First-principles data

- Ag7 Au1 Cu1 [Cm]: optB86b-vdW (remark: doubtful: it includes the strain energy of another functional's geometry) enthalpy of mixing ΔH_mix from the C2/m end members Ag₇Cu₂ and Ag₇Au₂ 0.572 meV per atom